DFT results

Calculations on a free-standing 1.46 nm diameter [100] nanowire of cubic RhAl (rhodium aluminide) (space group Pm3̄m) (periodic Al₁₉Rh₁₉ cell of 38 atoms, current parallel to the wire, at 300 K) with PBEsol on rescaled r2SCAN geometries (remark: not checked against measurements) yield a ballistic conductance of 10.6 G₀, a Sharvin conductance per unit cross section GSh/A of 0.490 ×10¹⁵ S/m², a (G_bal/A)/(G_bal/A)_bulk of 1.02 and a σ/σ_bulk in the constant relaxation time approximation with τ = τ_bulk of 0.820.

Calculations on the Σ17 (410)[001] symmetric tilt grain boundary in fcc Al with LAK + Landauer transport (remark: the same calculation in r2SCAN missed its lab check) yield a RA of 0.330 fΩ m², an electron reflection coefficient R (mean) of 32.0 % and a specific Landauer conductance (per unit area) of 0.9701 ×10¹⁵ S/m².

With HSE06 on r2SCAN geometries, we obtain for an O atom (neighbours Ga at 1.83 Å (which has 4 O), Ga at 1.88 Å (4 O), Zn at 1.97 Å (4 O); 2.42 Å from the defect) at interstitial H (charge 0; as H on metal; nearest metals Zn at 1.7 Å, Zn at 2.7 Å, Zn at 2.8 Å, Ga at 2.9 Å and Zn at 3.0 Å) in amorphous InGaZnO4 (remark: a learned potential made the glass; this form is never the stable one in HSE06) a contact hyperfine parameter for O-17 of -67.0 MHz, a smallest-magnitude principal component of the oxygen-17 hyperfine interaction of -52.0 MHz, a ¹⁷O hyperfine tensor eigenvalue of second-largest magnitude of -53.0 MHz and a ¹⁷O hyperfine tensor eigenvalue of greatest magnitude of -96.0 MHz.

Calculations on the etch step (*O)2SiF2 + H2O(g) + H2O(g) → (*O)SiF2(OH) + *OH + H2O(g) (H2O breaking the Si-O back bond, with a second H2O as the proton's relay) on hydroxylated α-quartz SiO₂(0001) (9.7 geminal silanols/nm²) (in-plane cell area of 1.44 nm²) with transition-state theory on HSE06-D3(BJ)//r2SCAN+rVV10 with a ωB97M-V cluster correction (remark: r2SCAN+rVV10 missed its lab check on barriers) yield a log₁₀ of the surface reaction rate constant k (s⁻¹) from the adsorbed state at 25 °C of -14.9, a log₁₀ of the surface reaction rate constant k (s⁻¹) from the adsorbed state at 250 °C of -4.4 and a log₁₀ of the surface reaction rate constant k (s⁻¹) from the adsorbed state at 600 °C of 1.1.